With DFT (r2SCAN), we obtain for Al2C [P63/mmc] an elongation of the crystal's equilibrium form of 1.57, a Wulff shape flatness of 1, a Wulff area ratio A<sub>hkl</sub>/A<sub>total</sub> for the dominant form of 60 %, an average surface energy of the equilibrium crystal shape of 1.50 J/m², an energy of formation of a 5 nm nanocrystal of 0.092 eV/atom and a sphericity of the equilibrium crystal shape of 0.91.